La_i in amorphous TaC, relaxed from the largest voids, site-averaged by PBEsol on r2SCAN geometries (remark: the same calculation in r2SCAN missed its lab check; a learned potential made the glass; some hops end in hardly any well; the glass settled further at some sites; other atoms move most in some hops; some hops don't start from their lowest state; single hops understate the barrier to diffusion) → barrier of the easiest single hop 2.21 eV
Si$_{3}$H$_{8}$* → SiH$_{3}$SiHSiH$_{3}$* + H*, Co/Si-terminated CoSi(100), 3.2 Me-amd nm⁻² precoverage, 1.56 nm² cell, Me-amd: N,N'-dimethylacetamidinate by rev-vdW-DF2 (remark: not checked against measurements; it may split as it lands; the layer rearranges into a lower form than its reference; the layer has a lower arrangement that the search missed) → reaction energy (each species adsorbed separately) 0.56 eV
Pd2Si [P-62m], dissolved Ge, rich limits set by the pure elements or spontaneous vacancies, ignoring other compounds by RPBE on r2SCAN geometries (remark: not checked against measurements) → equilibrium activation energy of diffusion as an interstitial, from its most stable site (Pd-rich) 4.75 eV, equilibrium activation energy of diffusion as an interstitial, from its most stable site (Si-rich) 2.89 eV
amorphous In-Ga-Zn oxide (In:Ga:Zn = 4:1:1), O atom (neighbours In at 2.14 Å (which has 5 O), In at 2.20 Å (6 O), In at 2.26 Å (6 O), In at 2.27 Å (5 O); 3.6 Å from the defect) at an O vacancy (charge +2; the missing O was bonded to 3 In; nearest metals In at 2.3 Å, In at 2.4 Å, In at 2.8 Å, In at 3.6 Å and In at 3.6 Å) by r2SCAN with a full core hole (remark: such values missed their lab check; a learned potential made the glass; includes a lasting rearrangement of the glass) → shift of the onset of the O K-edge absorption (relative to the same atom without the defect) -0.43 eV, shift of the centroid of the O K-edge absorption (relative to the same atom without the defect) -0.16 eV
amorphous Ga-Zn oxide (Ga:Zn = 5:1), O atom (bonded to 2 Ga and 1 Zn; 2.85 Å from the defect) at an O vacancy holding one H (charge +1; as H on metal; the missing O was bonded to 3 Ga; nearest metals Ga at 1.9 Å, Ga at 2.0 Å, Ga at 2.1 Å, Ga at 3.0 Å and Ga at 3.5 Å) by r²SCAN (remark: not checked against measurements; a learned potential made the glass; without the cell's charged background, about 0.2 eV higher per unit of positive charge; with the core hole its sign may differ) → initial-state O 1s binding-energy shift (relative to its element's mean in the defect-free film) -0.45 eV, initial-state O 1s binding-energy shift (relative to the same atom without the defect) 0.06 eV
gas-phase conversion of IrCl3 to Ir(NH2NH)Cl2 via protonolysis by N2H4 with release of HCl by ωB97X-D3(BJ) → transition-state entropy at 298 K and 1 bar (relative to the separated reactants, triplet path, step 1 of 2) -182.6 J/(mol K), zero-point contribution to the transition-state enthalpy (relative to the separated reactants, triplet path, step 1 of 2) 4.0 kJ/mol
gaseous TiOI, name: iodooxotitanium by G0W0@ωB97X-D3(BJ)//ωB97X-D3(BJ) (remark: not checked against measurements) → binding energy of occupied level 1 (counted from the highest, with levels of like energy grouped) 8.6 eV, binding energy of occupied level 2 (counted from the highest, with levels of like energy grouped) 9.7 eV, binding energy of occupied level 3 (counted from the highest, with levels of like energy grouped) 9.7 eV, binding energy of occupied level 4 (counted from the highest, with levels of like energy grouped) 9.7 eV, binding energy of occupied level 5 (counted from the highest, with levels of like energy grouped) 10.4 eV, binding energy of occupied level 6 (counted from the highest, with levels of like energy grouped) 10.4 eV
3R-MoS2 [R3m], Be on Mo's site by G₀W₀@r2SCAN + r2SCAN+rVV10 relaxation energies (remark: a lower state may be missing; a doubtful quasiparticle; not converged with the cell's size; not checked against measurements) → transition level above valence band (-1/-2) 0.90 eV